Relaxed structures from a DFT study of Mg substituting for Cu at the Σ5 (210)[001] symmetric tilt grain boundary in fcc Cu; one Mg atom per 0.14 nm² of boundary, pulled along its normal at 0 K with the lateral lattice held, 30-site bicrystal 3.6 Å across at its narrowest with boundaries 12 Å apart

They can include metastable forms, forms that only their symmetry keeps from distorting, and reference structures, such as a clean host or a free molecule. Many lattices were held, and may come from another functional. Learned potentials proposed many of the starting structures, and made any amorphous part.

A periodic cell (28 Cu and 2 Mg atoms), relaxed in r2SCAN with the lattice held, which leaves a compressive stress of 5.4 GPa along z:
30
Lattice="3.5828 0 0 -1.7914 4.0057 0 0 0 24.735" pbc="T T T"
Mg 0.894 0.002 0.007
Cu 0.892 2.444 1.197
Cu 2.685 0.878 1.86
Cu -0.897 3.292 2.666
Cu 0.895 1.65 3.476
Cu 2.686 0.046 4.236
Cu -0.896 2.434 5.016
Cu 0.895 0.812 5.81
Cu 0.894 3.197 6.572
Cu 2.685 1.575 7.366
Cu -0.897 3.963 8.146
Cu 0.894 2.358 8.906
Cu 2.686 0.716 9.716
Cu -0.896 3.13 10.521
Cu 0.896 1.564 11.184
Mg 0.895 4.005 12.375
Cu 0.896 1.563 13.565
Cu -0.896 3.129 14.227
Cu 2.685 0.715 15.034
Cu 0.894 2.357 15.843
Cu -0.897 3.962 16.604
Cu 2.685 1.574 17.384
Cu 0.894 3.195 18.177
Cu 0.895 0.81 18.941
Cu -0.897 2.431 19.734
Cu 2.686 0.044 20.513
Cu 0.894 1.649 21.274
Cu -0.897 3.291 22.084
Cu 2.685 0.876 22.889
Cu 0.892 2.444 23.552

A periodic cell (28 Cu and 2 Mg atoms), relaxed in r2SCAN with the lattice held, which leaves a tensile stress of 0.1 GPa along z:
30
Lattice="3.5828 0 0 -1.7914 4.0057 0 0 0 25.4771" pbc="T T T"
Mg -0.898 3.937 0.008
Cu 0.891 2.364 1.238
Cu 2.684 0.796 1.962
Cu -0.899 3.222 2.761
Cu 0.892 1.602 3.586
Cu 2.683 0.005 4.381
Cu -0.9 2.408 5.172
Cu 0.892 0.803 5.982
Cu 0.892 3.198 6.772
Cu 2.683 1.592 7.582
Cu -0.899 3.996 8.373
Cu 0.892 2.398 9.168
Cu 2.683 0.778 9.992
Cu -0.899 3.204 10.79
Cu 0.894 1.636 11.514
Mg 2.685 0.062 12.745
Cu 0.896 1.634 13.974
Cu -0.897 3.203 14.698
Cu 2.686 0.777 15.498
Cu 0.895 2.398 16.322
Cu -0.896 3.995 17.118
Cu 2.687 1.592 17.909
Cu 0.895 3.197 18.719
Cu 0.895 0.802 19.509
Cu -0.896 2.408 20.319
Cu 2.686 0.004 21.111
Cu 0.895 1.601 21.906
Cu -0.896 3.222 22.731
Cu 2.686 0.796 23.53
Cu 0.893 2.364 24.254

A periodic cell (28 Cu and 2 Mg atoms), relaxed in r2SCAN with the lattice held, which leaves a tensile stress of 4.9 GPa along z:
30
Lattice="3.5828 0 0 -1.7914 4.0057 0 0 0 26.2191" pbc="T T T"
Mg -0.897 3.901 0.006
Cu 0.893 2.32 1.285
Cu 2.687 0.747 2.06
Cu -0.896 3.18 2.86
Cu 0.895 1.575 3.697
Cu 0.895 3.99 4.523
Cu -0.897 2.398 5.327
Cu 0.895 0.805 6.153
Cu 0.896 3.208 6.968
Cu 2.687 1.614 7.793
Cu 0.895 0.023 8.599
Cu 0.895 2.438 9.423
Cu 2.686 0.833 10.261
Cu -0.897 3.265 11.062
Cu 0.896 1.693 11.835
Mg 2.686 0.113 13.114
Cu 0.896 1.693 14.394
Cu -0.898 3.266 15.168
Cu 2.685 0.834 15.969
Cu 0.894 2.439 16.806
Cu 0.894 0.023 17.631
Cu 2.686 1.615 18.437
Cu 0.894 3.208 19.262
Cu 0.893 0.805 20.077
Cu -0.898 2.399 20.903
Cu 0.894 3.99 21.708
Cu 0.894 1.575 22.534
Cu -0.897 3.179 23.37
Cu 2.686 0.746 24.172
Cu 0.893 2.32 24.945

A periodic cell (28 Cu and 2 Mg atoms), relaxed in r2SCAN with the lattice held, which leaves a tensile stress of 8.9 GPa along z:
30
Lattice="3.5828 0 0 -1.7914 4.0057 0 0 0 26.9612" pbc="T T T"
Mg -0.893 3.871 0.004
Cu 0.896 2.286 1.347
Cu 2.689 0.707 2.162
Cu -0.894 3.143 2.967
Cu 0.896 1.55 3.817
Cu 0.895 3.971 4.667
Cu -0.897 2.388 5.486
Cu 0.894 0.804 6.328
Cu 0.895 3.216 7.163
Cu 2.686 1.633 8.004
Cu 0.895 0.049 8.824
Cu 0.894 2.47 9.673
Cu 2.685 0.877 10.522
Cu -0.898 3.312 11.328
Cu 0.896 1.733 12.142
Mg 2.688 0.146 13.485
Cu 0.898 1.732 14.828
Cu -0.895 3.311 15.642
Cu 2.689 0.875 16.447
Cu 0.898 2.467 17.297
Cu 0.9 0.047 18.146
Cu 2.692 1.629 18.966
Cu 0.9 3.213 19.807
Cu 0.899 0.801 20.642
Cu -0.892 2.384 21.483
Cu 0.9 3.968 22.303
Cu 0.901 1.547 23.153
Cu -0.89 3.14 24.002
Cu 2.693 0.704 24.808
Cu 0.899 2.285 25.622

A periodic cell (28 Cu and 2 Mg atoms), relaxed in r2SCAN with the lattice held, which leaves a tensile stress of 12.0 GPa along z:
30
Lattice="3.5828 0 0 -1.7914 4.0057 0 0 0 27.7032" pbc="T T T"
Mg -0.89 3.867 0.002
Cu 0.901 2.28 1.443
Cu 2.694 0.69 2.27
Cu -0.889 3.125 3.089
Cu 0.901 1.538 3.949
Cu 0.899 3.961 4.814
Cu -0.893 2.38 5.648
Cu 0.898 0.799 6.502
Cu 0.899 3.215 7.352
Cu 2.69 1.635 8.205
Cu 0.899 0.053 9.04
Cu 0.897 2.477 9.905
Cu 2.687 0.889 10.764
Cu -0.896 3.324 11.584
Cu 0.897 1.735 12.411
Mg 2.689 0.146 13.853
Cu 0.898 1.734 15.294
Cu -0.895 3.324 16.122
Cu 2.689 0.888 16.941
Cu 0.898 2.475 17.801
Cu 0.9 0.052 18.666
Cu 2.691 1.633 19.501
Cu 0.9 3.214 20.354
Cu 0.899 0.797 21.204
Cu -0.892 2.378 22.058
Cu 0.899 3.96 22.892
Cu 0.901 1.536 23.758
Cu -0.889 3.124 24.617
Cu 2.694 0.689 25.436
Cu 0.901 2.279 26.264

A periodic cell (28 Cu and 2 Mg atoms), relaxed in r2SCAN with the lattice held, which leaves a tensile stress of 13.5 GPa along z:
30
Lattice="3.5828 0 0 -1.7914 4.0057 0 0 0 28.4453" pbc="T T T"
Cu 0.903 2.28 1.603
Cu 2.696 0.68 2.402
Cu -0.888 3.115 3.243
Cu 0.902 1.528 4.107
Cu 0.901 3.954 4.974
Cu -0.891 2.375 5.82
Cu 0.899 0.795 6.679
Cu 0.901 3.215 7.536
Cu 2.691 1.636 8.395
Cu 0.899 0.056 9.241
Cu 0.897 2.482 10.108
Cu 2.687 0.895 10.973
Cu -0.897 3.329 11.814
Cu 0.895 1.73 12.613
Mg 2.686 0.15 14.22
Cu 0.893 1.729 15.827
Cu -0.899 3.329 16.625
Cu 2.684 0.893 17.466
Cu 0.894 2.481 18.331
Cu 0.895 0.055 19.198
Cu 2.688 1.634 20.043
Cu 0.897 3.214 20.903
Cu 0.896 0.794 21.76
Cu -0.895 2.373 22.619
Cu 0.897 3.953 23.465
Cu 0.899 1.527 24.332
Cu -0.891 3.114 25.196
Cu 2.693 0.679 26.038
Cu 0.901 2.279 26.836
Mg -0.89 3.859 28.442

A periodic cell (28 Cu and 2 Mg atoms), relaxed in r2SCAN with the lattice held, which leaves a tensile stress of 13.9 GPa along z:
30
Lattice="3.5828 0 0 -1.7914 4.0057 0 0 0 29.1874" pbc="T T T"
Cu 0.903 2.287 1.787
Cu 2.694 0.68 2.556
Cu -0.889 3.113 3.414
Cu 0.901 1.524 4.278
Cu 0.9 3.951 5.141
Cu -0.892 2.372 5.993
Cu 0.899 0.792 6.851
Cu 0.901 3.214 7.711
Cu 2.692 1.634 8.569
Cu 0.899 0.055 9.421
Cu 0.898 2.483 10.284
Cu 2.688 0.893 11.148
Cu -0.895 3.325 12.008
Cu 0.896 1.717 12.773
Mg 2.686 0.166 14.592
Cu 0.894 1.715 16.41
Cu -0.897 3.323 17.176
Cu 2.686 0.89 18.036
Cu 0.895 2.48 18.9
Cu 0.896 0.051 19.762
Cu 2.689 1.63 20.615
Cu 0.897 3.21 21.473
Cu 0.896 0.788 22.333
Cu -0.896 2.368 23.191
Cu 0.897 3.947 24.044
Cu 0.898 1.52 24.906
Cu -0.892 3.109 25.77
Cu 2.691 0.676 26.629
Cu 0.9 2.284 27.397
Mg -0.889 3.841 29.181

A periodic cell (28 Cu and 2 Mg atoms), relaxed in r2SCAN with the lattice held, which leaves a tensile stress of 13.8 GPa along z:
30
Lattice="3.5828 0 0 -1.7914 4.0057 0 0 0 29.5584" pbc="T T T"
Mg -0.886 3.81 0.015
Cu 0.902 2.286 1.891
Cu 2.692 0.675 2.646
Cu -0.891 3.106 3.513
Cu 0.899 1.515 4.377
Cu 0.898 3.943 5.237
Cu -0.894 2.364 6.093
Cu 0.898 0.783 6.952
Cu 0.898 3.206 7.81
Cu 2.69 1.626 8.669
Cu 0.897 0.047 9.526
Cu 0.896 2.476 10.384
Cu 2.686 0.885 11.25
Cu -0.897 3.315 12.112
Cu 0.894 1.705 12.871
Mg 2.684 0.199 14.777
Cu 0.895 1.71 16.68
Cu -0.895 3.322 17.437
Cu 2.687 0.892 18.302
Cu 0.898 2.483 19.167
Cu 0.899 0.055 20.025
Cu 2.692 1.634 20.881
Cu 0.9 3.215 21.741
Cu 0.899 0.793 22.599
Cu -0.892 2.373 23.459
Cu 0.9 3.952 24.313
Cu 0.902 1.524 25.175
Cu -0.888 3.115 26.039
Cu 2.695 0.684 26.902
Cu 0.904 2.294 27.661

A periodic cell (28 Cu and 2 Mg atoms), relaxed in r2SCAN with the lattice held, which leaves a tensile stress of 13.8 GPa along z:
30
Lattice="3.5828 0 0 -1.7914 4.0057 0 0 0 29.3729" pbc="T T T"
Cu 0.903 2.298 1.85
Cu 2.694 0.688 2.613
Cu -0.889 3.12 3.473
Cu 0.901 1.53 4.338
Cu 0.9 3.958 5.2
Cu -0.892 2.38 6.053
Cu 0.899 0.799 6.912
Cu 0.9 3.222 7.771
Cu 2.691 1.642 8.63
Cu 0.899 0.064 9.483
Cu 0.898 2.492 10.345
Cu 2.688 0.901 11.208
Cu -0.895 3.333 12.071
Cu 0.896 1.723 12.831
Mg 2.691 0.187 14.676
Cu 0.903 1.718 16.538
Cu -0.888 3.327 17.3
Cu 2.695 0.895 18.161
Cu 0.905 2.485 19.024
Cu 0.906 0.057 19.887
Cu 2.698 1.636 20.74
Cu 0.907 3.216 21.599
Cu 0.906 0.794 22.457
Cu -0.886 2.374 23.317
Cu 0.906 3.952 24.17
Cu 0.907 1.524 25.032
Cu -0.883 3.115 25.897
Cu 2.7 0.683 26.758
Cu 0.909 2.292 27.52
Mg -0.884 3.828 29.363

A periodic cell (28 Cu and 2 Mg atoms), relaxed in PBEsol with the lattice held, which leaves a compressive stress of 5.8 GPa along z:
30
Lattice="3.5692 0 0 -1.7846 3.9905 0 0 0 24.6412" pbc="T T T"
Mg -0.896 3.989 -0.002
Cu 0.888 2.432 1.184
Cu 2.673 0.871 1.842
Cu -0.895 3.275 2.648
Cu 0.889 1.639 3.453
Cu 2.674 0.041 4.209
Cu -0.895 2.42 4.988
Cu 0.889 0.805 5.778
Cu 0.889 3.181 6.538
Cu 2.674 1.566 7.328
Cu -0.895 3.945 8.107
Cu 0.889 2.347 8.863
Cu 2.674 0.711 9.669
Cu -0.895 3.115 10.474
Cu 0.89 1.554 11.132
Mg 0.889 3.987 12.318
Cu 0.89 1.555 13.505
Cu -0.895 3.116 14.163
Cu 2.674 0.712 14.968
Cu 0.889 2.348 15.773
Cu -0.895 3.946 16.53
Cu 2.674 1.567 17.309
Cu 0.889 3.182 18.099
Cu 0.889 0.805 18.859
Cu -0.895 2.42 19.649
Cu 2.674 0.041 20.427
Cu 0.889 1.639 21.184
Cu -0.895 3.275 21.99
Cu 2.673 0.871 22.795
Cu 0.888 2.432 23.453

A periodic cell (28 Cu and 2 Mg atoms), relaxed in PBEsol with the lattice held, which leaves a tensile stress of 0.0 GPa along z:
30
Lattice="3.5692 0 0 -1.7846 3.9905 0 0 0 25.3805" pbc="T T T"
Mg -0.904 3.934 -0.001
Cu 0.879 2.365 1.226
Cu 2.665 0.801 1.946
Cu -0.904 3.216 2.744
Cu 0.881 1.601 3.564
Cu 2.665 0.009 4.355
Cu -0.904 2.402 5.145
Cu 0.881 0.802 5.951
Cu 0.881 3.187 6.738
Cu 2.666 1.586 7.543
Cu -0.903 3.979 8.333
Cu 0.882 2.388 9.124
Cu 2.666 0.772 9.943
Cu -0.903 3.187 10.743
Cu 0.883 1.623 11.461
Mg 2.666 0.056 12.689
Cu 0.883 1.624 13.916
Cu -0.903 3.188 14.634
Cu 2.666 0.774 15.434
Cu 0.882 2.389 16.253
Cu -0.903 3.981 17.044
Cu 2.666 1.588 17.834
Cu 0.881 3.188 18.64
Cu 0.881 0.803 19.427
Cu -0.903 2.403 20.232
Cu 2.665 0.01 21.023
Cu 0.881 1.601 21.813
Cu -0.904 3.216 22.632
Cu 2.665 0.802 23.433
Cu 0.879 2.366 24.151

A periodic cell (28 Cu and 2 Mg atoms), relaxed in PBEsol with the lattice held, which leaves a tensile stress of 4.8 GPa along z:
30
Lattice="3.5692 0 0 -1.7846 3.9905 0 0 0 26.1197" pbc="T T T"
Mg -0.904 3.89 0
Cu 0.879 2.312 1.277
Cu 2.665 0.743 2.048
Cu -0.904 3.164 2.848
Cu 0.88 1.565 3.679
Cu 0.879 3.97 4.5
Cu -0.905 2.384 5.304
Cu 0.88 0.796 6.125
Cu 0.881 3.19 6.936
Cu 2.665 1.602 7.757
Cu 0.881 0.016 8.561
Cu 0.88 2.421 9.381
Cu 2.664 0.822 10.214
Cu -0.905 3.244 11.013
Cu 0.882 1.676 11.784
Mg 2.665 0.1 13.06
Cu 0.882 1.677 14.337
Cu -0.904 3.246 15.106
Cu 2.665 0.824 15.907
Cu 0.881 2.423 16.739
Cu 0.882 0.017 17.559
Cu 2.666 1.603 18.363
Cu 0.882 3.191 19.184
Cu 0.881 0.796 19.996
Cu -0.904 2.384 20.817
Cu 0.881 3.97 21.62
Cu 0.881 1.565 22.441
Cu -0.903 3.164 23.273
Cu 2.666 0.743 24.073
Cu 0.88 2.312 24.844

A periodic cell (28 Cu and 2 Mg atoms), relaxed in PBEsol with the lattice held, which leaves a tensile stress of 9.0 GPa along z:
30
Lattice="3.5692 0 0 -1.7846 3.9905 0 0 0 26.8589" pbc="T T T"
Cu 0.878 2.283 1.336
Cu 2.665 0.708 2.145
Cu -0.905 3.131 2.95
Cu 0.879 1.543 3.795
Cu 0.877 3.952 4.639
Cu -0.908 2.372 5.457
Cu 0.877 0.792 6.294
Cu 0.878 3.193 7.125
Cu 2.662 1.613 7.962
Cu 0.877 0.033 8.779
Cu 0.876 2.442 9.624
Cu 2.66 0.854 10.467
Cu -0.91 3.277 11.275
Cu 0.877 1.7 12.082
Mg 2.662 0.117 13.424
Cu 0.879 1.699 14.765
Cu -0.907 3.275 15.574
Cu 2.663 0.851 16.379
Cu 0.879 2.44 17.224
Cu 0.88 0.03 18.068
Cu 2.665 1.609 18.886
Cu 0.881 3.189 19.723
Cu 0.88 0.788 20.555
Cu -0.905 2.368 21.391
Cu 0.88 3.947 22.209
Cu 0.881 1.538 23.054
Cu -0.902 3.126 23.897
Cu 2.667 0.704 24.703
Cu 0.88 2.281 25.513
Mg -0.905 3.865 26.855

A periodic cell (28 Cu and 2 Mg atoms), relaxed in PBEsol with the lattice held, which leaves a tensile stress of 12.1 GPa along z:
30
Lattice="3.5692 0 0 -1.7846 3.9905 0 0 0 27.5982" pbc="T T T"
Cu 0.883 2.275 1.431
Cu 2.669 0.69 2.256
Cu -0.901 3.113 3.073
Cu 0.883 1.531 3.927
Cu 0.882 3.943 4.786
Cu -0.904 2.366 5.618
Cu 0.88 0.79 6.467
Cu 0.881 3.195 7.311
Cu 2.665 1.62 8.16
Cu 0.88 0.042 8.993
Cu 0.879 2.455 9.851
Cu 2.662 0.872 10.705
Cu -0.907 3.295 11.523
Cu 0.879 1.71 12.346
Mg 2.664 0.124 13.79
Cu 0.88 1.71 15.232
Cu -0.906 3.295 16.054
Cu 2.664 0.872 16.873
Cu 0.881 2.455 17.726
Cu 0.882 0.043 18.586
Cu 2.668 1.619 19.418
Cu 0.884 3.196 20.266
Cu 0.882 0.789 21.112
Cu -0.901 2.366 21.96
Cu 0.883 3.943 22.792
Cu 0.885 1.531 23.651
Cu -0.898 3.114 24.506
Cu 2.671 0.691 25.322
Cu 0.885 2.275 26.146
Mg -0.9 3.861 27.588

A periodic cell (28 Cu and 2 Mg atoms), relaxed in PBEsol with the lattice held, which leaves a tensile stress of 13.6 GPa along z:
30
Lattice="3.5692 0 0 -1.7846 3.9905 0 0 0 28.3374" pbc="T T T"
Cu 0.887 2.272 1.59
Cu 2.672 0.678 2.389
Cu -0.898 3.101 3.228
Cu 0.885 1.518 4.085
Cu 0.885 3.933 4.948
Cu -0.901 2.358 5.791
Cu 0.883 0.782 6.644
Cu 0.884 3.192 7.497
Cu 2.668 1.617 8.35
Cu 0.883 0.041 9.193
Cu 0.881 2.456 10.055
Cu 2.664 0.873 10.914
Cu -0.905 3.297 11.752
Cu 0.88 1.704 12.551
Mg 2.666 0.124 14.153
Cu 0.88 1.704 15.756
Cu -0.906 3.297 16.554
Cu 2.664 0.875 17.392
Cu 0.881 2.458 18.251
Cu 0.882 0.043 19.113
Cu 2.668 1.618 19.955
Cu 0.883 3.194 20.809
Cu 0.883 0.784 21.662
Cu -0.902 2.359 22.516
Cu 0.883 3.935 23.359
Cu 0.885 1.519 24.221
Cu -0.898 3.102 25.079
Cu 2.671 0.679 25.918
Cu 0.886 2.273 26.716
Mg -0.897 3.854 28.321

A periodic cell (28 Cu and 2 Mg atoms), relaxed in PBEsol with the lattice held, which leaves a tensile stress of 14.0 GPa along z:
30
Lattice="3.5692 0 0 -1.7846 3.9905 0 0 0 29.0767" pbc="T T T"
Cu 0.883 2.278 1.791
Cu 2.668 0.677 2.56
Cu -0.901 3.098 3.414
Cu 0.882 1.514 4.273
Cu 0.881 3.93 5.131
Cu -0.905 2.356 5.98
Cu 0.88 0.78 6.834
Cu 0.881 3.192 7.689
Cu 2.665 1.616 8.543
Cu 0.88 0.042 9.392
Cu 0.879 2.459 10.249
Cu 2.662 0.874 11.109
Cu -0.907 3.296 11.964
Cu 0.877 1.696 12.731
Mg 2.662 0.137 14.517
Cu 0.877 1.694 16.314
Cu -0.907 3.294 17.083
Cu 2.662 0.872 17.937
Cu 0.879 2.457 18.797
Cu 0.88 0.04 19.654
Cu 2.666 1.615 20.503
Cu 0.881 3.19 21.357
Cu 0.88 0.778 22.212
Cu -0.904 2.354 23.066
Cu 0.881 3.928 23.915
Cu 0.882 1.51 24.772
Cu -0.901 3.095 25.632
Cu 2.669 0.673 26.488
Cu 0.884 2.273 27.253
Mg -0.9 3.831 29.049

A periodic cell (28 Cu and 2 Mg atoms), relaxed in PBEsol with the lattice held, which leaves a tensile stress of 13.8 GPa along z:
30
Lattice="3.5692 0 0 -1.7846 3.9905 0 0 0 29.8159" pbc="T T T"
Cu 0.881 2.299 1.997
Cu 2.665 0.693 2.763
Cu -0.904 3.109 3.614
Cu 0.879 1.521 4.473
Cu 0.878 3.937 5.329
Cu -0.907 2.363 6.181
Cu 0.878 0.786 7.033
Cu 0.879 3.198 7.886
Cu 2.664 1.62 8.74
Cu 0.879 0.046 9.593
Cu 0.878 2.463 10.445
Cu 2.661 0.875 11.306
Cu -0.908 3.292 12.162
Cu 0.876 1.687 12.92
Mg 2.655 0.238 14.892
Cu 0.874 1.677 16.865
Cu -0.909 3.281 17.623
Cu 2.659 0.863 18.479
Cu 0.876 2.45 19.34
Cu 0.877 0.033 20.192
Cu 2.662 1.606 21.045
Cu 0.877 3.183 21.899
Cu 0.876 0.77 22.751
Cu -0.909 2.346 23.605
Cu 0.876 3.919 24.458
Cu 0.877 1.502 25.31
Cu -0.907 3.088 26.17
Cu 2.662 0.67 27.026
Cu 0.878 2.274 27.785
Mg -0.906 3.702 29.763

A periodic cell (28 Cu and 2 Mg atoms), relaxed in PBEsol with the lattice held, which leaves a tensile stress of 14.0 GPa along z:
30
Lattice="3.5692 0 0 -1.7846 3.9905 0 0 0 29.4463" pbc="T T T"
Cu 0.883 2.286 1.905
Cu 2.667 0.683 2.665
Cu -0.902 3.102 3.523
Cu 0.882 1.516 4.382
Cu 0.88 3.933 5.237
Cu -0.905 2.359 6.089
Cu 0.88 0.783 6.942
Cu 0.881 3.196 7.797
Cu 2.665 1.619 8.651
Cu 0.88 0.045 9.502
Cu 0.879 2.462 10.357
Cu 2.662 0.876 11.217
Cu -0.907 3.297 12.077
Cu 0.877 1.695 12.835
Mg 2.66 0.153 14.687
Cu 0.875 1.687 16.576
Cu -0.909 3.289 17.339
Cu 2.66 0.869 18.195
Cu 0.877 2.454 19.055
Cu 0.878 0.038 19.911
Cu 2.664 1.612 20.761
Cu 0.879 3.188 21.616
Cu 0.878 0.776 22.47
Cu -0.907 2.352 23.324
Cu 0.879 3.926 24.176
Cu 0.88 1.509 25.03
Cu -0.904 3.095 25.89
Cu 2.665 0.676 26.749
Cu 0.882 2.279 27.507
Mg -0.901 3.796 29.421

A periodic cell (28 Cu and 2 Mg atoms), relaxed in PBEsol with the lattice held, which leaves a tensile stress of 14.1 GPa along z:
30
Lattice="3.5692 0 0 -1.7846 3.9905 0 0 0 29.2615" pbc="T T T"
Cu 0.89 2.291 1.844
Cu 2.674 0.689 2.609
Cu -0.895 3.109 3.466
Cu 0.889 1.524 4.325
Cu 0.888 3.941 5.182
Cu -0.897 2.367 6.033
Cu 0.887 0.791 6.887
Cu 0.889 3.202 7.742
Cu 2.673 1.627 8.597
Cu 0.888 0.053 9.447
Cu 0.887 2.469 10.304
Cu 2.67 0.884 11.165
Cu -0.899 3.305 12.021
Cu 0.885 1.704 12.786
Mg 2.665 0.162 14.61
Cu 0.884 1.696 16.445
Cu -0.9 3.296 17.213
Cu 2.669 0.876 18.067
Cu 0.886 2.46 18.928
Cu 0.887 0.044 19.786
Cu 2.672 1.618 20.636
Cu 0.888 3.194 21.491
Cu 0.886 0.781 22.345
Cu -0.898 2.357 23.2
Cu 0.887 3.932 24.051
Cu 0.888 1.514 24.907
Cu -0.895 3.1 25.767
Cu 2.674 0.678 26.627
Cu 0.89 2.279 27.387
Mg -0.895 3.825 29.227

A periodic cell (28 Cu and 2 Mg atoms), relaxed in RPBE with the lattice held, which leaves a compressive stress of 4.1 GPa along z:
30
Lattice="3.6801 0 0 -1.84 4.1144 0 0 0 25.4065" pbc="T T T"
Mg -0.924 4.111 0.003
Cu 0.915 2.508 1.224
Cu 2.756 0.894 1.904
Cu -0.923 3.372 2.732
Cu 0.917 1.685 3.563
Cu 2.756 0.038 4.347
Cu -0.923 2.492 5.147
Cu 0.917 0.828 5.961
Cu 0.916 3.279 6.748
Cu 2.757 1.615 7.562
Cu -0.923 4.07 8.363
Cu 0.917 2.422 9.147
Cu 2.757 0.735 9.977
Cu -0.922 3.213 10.805
Cu 0.919 1.599 11.485
Mg 0.917 4.109 12.706
Cu 0.919 1.598 13.927
Cu -0.922 3.212 14.608
Cu 2.757 0.734 15.436
Cu 0.917 2.421 16.266
Cu -0.923 4.069 17.05
Cu 2.757 1.614 17.851
Cu 0.917 3.278 18.664
Cu 0.918 0.827 19.451
Cu -0.923 2.491 20.265
Cu 2.757 0.036 21.066
Cu 0.917 1.684 21.849
Cu -0.923 3.371 22.68
Cu 2.756 0.893 23.508
Cu 0.915 2.507 24.189

A periodic cell (28 Cu and 2 Mg atoms), relaxed in RPBE with the lattice held, which leaves a tensile stress of 0.4 GPa along z:
30
Lattice="3.6801 0 0 -1.84 4.1144 0 0 0 26.1687" pbc="T T T"
Mg -0.924 4.05 0.003
Cu 0.914 2.437 1.263
Cu 2.755 0.82 2.004
Cu -0.924 3.309 2.829
Cu 0.916 1.643 3.675
Cu 2.755 0.002 4.493
Cu -0.924 2.471 5.307
Cu 0.916 0.822 6.137
Cu 0.916 3.282 6.952
Cu 2.756 1.633 7.782
Cu -0.923 4.102 8.596
Cu 0.916 2.461 9.414
Cu 2.756 0.796 10.26
Cu -0.923 3.286 11.084
Cu 0.918 1.669 11.826
Mg 2.756 0.054 13.087
Cu 0.918 1.668 14.347
Cu -0.923 3.284 15.089
Cu 2.756 0.794 15.912
Cu 0.916 2.46 16.759
Cu -0.923 4.101 17.578
Cu 2.756 1.631 18.391
Cu 0.916 3.28 19.221
Cu 0.916 0.82 20.036
Cu -0.924 2.469 20.866
Cu 0.915 4.114 21.68
Cu 0.916 1.641 22.498
Cu -0.924 3.307 23.344
Cu 2.755 0.818 24.168
Cu 0.914 2.435 24.91

A periodic cell (28 Cu and 2 Mg atoms), relaxed in RPBE with the lattice held, which leaves a tensile stress of 4.1 GPa along z:
30
Lattice="3.6801 0 0 -1.84 4.1144 0 0 0 26.9309" pbc="T T T"
Mg -0.922 4.003 -0.001
Cu 0.917 2.38 1.305
Cu 2.759 0.759 2.1
Cu -0.921 3.255 2.925
Cu 0.919 1.606 3.785
Cu 0.918 4.086 4.634
Cu -0.922 2.451 5.463
Cu 0.918 0.815 6.31
Cu 0.919 3.283 7.15
Cu 2.759 1.646 7.997
Cu 0.919 0.012 8.826
Cu 0.918 2.49 9.675
Cu 2.758 0.841 10.535
Cu -0.922 3.337 11.36
Cu 0.92 1.714 12.156
Mg 2.758 0.089 13.464
Cu 0.919 1.712 14.77
Cu -0.923 3.333 15.565
Cu 2.757 0.837 16.391
Cu 0.918 2.486 17.251
Cu 0.919 0.007 18.1
Cu 2.758 1.641 18.928
Cu 0.918 3.278 19.776
Cu 0.918 0.81 20.615
Cu -0.922 2.446 21.463
Cu 0.918 4.081 22.291
Cu 0.918 1.602 23.141
Cu -0.921 3.251 24
Cu 2.759 0.755 24.825
Cu 0.917 2.378 25.622

A periodic cell (28 Cu and 2 Mg atoms), relaxed in RPBE with the lattice held, which leaves a tensile stress of 7.3 GPa along z:
30
Lattice="3.6801 0 0 -1.84 4.1144 0 0 0 27.6931" pbc="T T T"
Mg -0.922 3.98 -0.002
Cu 0.918 2.35 1.364
Cu 2.76 0.722 2.202
Cu -0.92 3.22 3.035
Cu 0.919 1.582 3.908
Cu 0.917 4.067 4.783
Cu -0.923 2.438 5.628
Cu 0.916 0.809 6.492
Cu 0.917 3.285 7.353
Cu 2.757 1.656 8.217
Cu 0.916 0.028 9.062
Cu 0.915 2.512 9.937
Cu 2.754 0.874 10.81
Cu -0.927 3.372 11.642
Cu 0.915 1.744 12.48
Mg 2.754 0.113 13.846
Cu 0.914 1.742 15.211
Cu -0.928 3.37 16.048
Cu 2.752 0.872 16.88
Cu 0.913 2.509 17.754
Cu 0.915 0.026 18.628
Cu 2.755 1.654 19.473
Cu 0.915 3.283 20.337
Cu 0.915 0.808 21.198
Cu -0.925 2.437 22.062
Cu 0.915 4.065 22.907
Cu 0.917 1.582 23.782
Cu -0.922 3.219 24.655
Cu 2.759 0.721 25.487
Cu 0.917 2.349 26.326

A periodic cell (28 Cu and 2 Mg atoms), relaxed in RPBE with the lattice held, which leaves a tensile stress of 9.7 GPa along z:
30
Lattice="3.6801 0 0 -1.84 4.1144 0 0 0 28.4553" pbc="T T T"
Cu 0.917 2.355 1.444
Cu 2.758 0.716 2.307
Cu -0.923 3.214 3.152
Cu 0.916 1.581 4.035
Cu 0.914 4.067 4.929
Cu -0.926 2.441 5.79
Cu 0.913 0.814 6.668
Cu 0.914 3.294 7.547
Cu 2.754 1.666 8.426
Cu 0.913 0.04 9.287
Cu 0.912 2.526 10.18
Cu 2.749 0.895 11.062
Cu -0.93 3.39 11.909
Cu 0.911 1.751 12.77
Mg 2.751 0.116 14.222
Cu 0.911 1.748 15.672
Cu -0.932 3.386 16.536
Cu 2.75 0.89 17.381
Cu 0.91 2.521 18.264
Cu 0.912 0.036 19.157
Cu 2.752 1.662 20.018
Cu 0.913 3.29 20.898
Cu 0.912 0.81 21.775
Cu -0.927 2.437 22.654
Cu 0.913 4.065 23.515
Cu 0.915 1.578 24.408
Cu -0.924 3.211 25.291
Cu 2.757 0.714 26.137
Cu 0.915 2.353 26.999
Mg -0.923 3.987 28.449

A periodic cell (28 Cu and 2 Mg atoms), relaxed in RPBE with the lattice held, which leaves a tensile stress of 11.2 GPa along z:
30
Lattice="3.6801 0 0 -1.84 4.1144 0 0 0 29.2175" pbc="T T T"
Cu 0.914 2.356 1.578
Cu 2.755 0.708 2.429
Cu -0.926 3.203 3.296
Cu 0.913 1.573 4.183
Cu 0.911 4.061 5.085
Cu -0.93 2.435 5.96
Cu 0.909 0.808 6.848
Cu 0.91 3.291 7.737
Cu 2.75 1.664 8.622
Cu 0.908 0.038 9.499
Cu 0.907 2.526 10.401
Cu 2.745 0.895 11.288
Cu -0.935 3.39 12.156
Cu 0.905 1.74 13.004
Mg 2.745 0.11 14.603
Cu 0.905 1.741 16.201
Cu -0.936 3.39 17.048
Cu 2.745 0.896 17.916
Cu 0.906 2.526 18.804
Cu 0.908 0.039 19.705
Cu 2.749 1.665 20.581
Cu 0.91 3.291 21.467
Cu 0.909 0.809 22.358
Cu -0.931 2.435 23.243
Cu 0.91 4.06 24.119
Cu 0.911 1.574 25.02
Cu -0.928 3.204 25.909
Cu 2.753 0.709 26.775
Cu 0.912 2.357 27.626
Mg -0.927 3.988 29.211
